At the r2SCAN+D3(BJ)-ATM level, iridium replacing molybdenum (IrMo) in A15 trimolybdenum silicide (1 in 24) shows a density of states within about 0.4 eV of the Fermi energy of 0.494 states/eV per atom.
According to r²SCAN, a neutral Fe vacancy (site 2 of 4) in Fe13Ir3 (space group P4/mmm) (32-atom cell) has a density of states within about 0.4 eV of the Fermi energy of 0.542 states/eV per atom, a spin polarization near the Fermi level of -35.71 %, a total magnetic moment per cell of 75.94 μ_B and a maximum spin magnetic moment on a single atom of 3.119 μ_B.
According to HSE, cadmium replacing gallium (CdGa) in GaRh₅Mg₂B₂ (space group P4/mbm) (1 in 4) has a density of states within about 0.4 eV of the Fermi energy of 0.230 states/eV per atom.
At the GGA-PBEsol level, Pb₃CuMn₂Sc₃ (space group Amm2) shows a density of states within about 0.4 eV of the Fermi energy of 0.830 states/eV per atom, a spin polarization near the Fermi level of -41.56 % and a maximum spin magnetic moment on a single atom of 3.290 μ_B.
According to HSE, a neutral silver vacancy (VAg) (site 1 of 2) in CuAg₂SiS₄ (space group I-4) (32-atom cell) (remark: doubtful: the average over energy may be far from the value at the Fermi level itself, and can even change the other way) has a density of states within about 0.4 eV of the Fermi energy of 0.537 states/eV per atom.
At the r²SCAN level, a neutral palladium-on-niobium antisite (PdNb) (site 2 of 4) in Pd₃IrNb₄Si₄ (space group Pm) (24-atom cell) shows a density of states within about 0.4 eV of the Fermi energy of 0.493 states/eV per atom.
At the r²SCAN level, indium replacing gold (InAu) in Au₂Sr₃ (space group R-3) (1 in 12) shows a density of states within about 0.4 eV of the Fermi energy of 0.701 states/eV per atom.
At the MGGAC level, CdAlNi₁₂Mn₂ (space group I4/mmm) shows a density of states within about 0.4 eV of the Fermi energy of 0.614 states/eV per atom, a spin polarization near the Fermi level of -40.79 % and a maximum spin magnetic moment on a single atom of 3.690 μ_B.
According to AM05, a neutral rhodium-on-scandium antisite (RhSc) in Rh₆Sc₂B (space group Fm-3m) (36-atom cell) has a density of states within about 0.4 eV of the Fermi energy of 0.809 states/eV per atom.
At the GGA-PBEsol level, iron replacing tin (FeSn) in SnCu₃ (space group P6₃/mmc) (1 in 6) shows a density of states within about 0.4 eV of the Fermi energy of 0.368 states/eV per atom, a spin polarization near the Fermi level of -24.58 %, a total magnetic moment per cell of 3.004 μ_B and a maximum spin magnetic moment on a single atom of 2.842 μ_B.
At the HSE06+D3(BJ) level, NbSn2S4Se2 (space group C2/m) shows a density of states within about 0.4 eV of the Fermi energy of 0.183 states/eV per atom.
According to rVV10, Sn₃TiS₄Se₄ (space group Pm) has a density of states within about 0.4 eV of the Fermi energy of 0.305 states/eV per atom.
At the GGA-PBEsol level, germanium replacing aluminum (GeAl) (site 3 of 5) in Al₁₂Ga₃Zn (space group P4/mmm) (1 in 24) shows a density of states within about 0.4 eV of the Fermi energy of 0.365 states/eV per atom.
According to optB88-vdW, ZrHf₄CN₄ (space group I4mm) (remark: doubtful) has a density of states within about 0.4 eV of the Fermi energy of 0.261 states/eV per atom.
At the optB88-vdW level, Sn substituting for Al in Nb4AlC2 (space group Cmcm) (1 in 4) shows a density of states within about 0.4 eV of the Fermi energy of 0.453 states/eV per atom.
At the HSE level, NbTaTi₂C₃ (space group R3m) shows a density of states within about 0.4 eV of the Fermi energy of 0.451 states/eV per atom.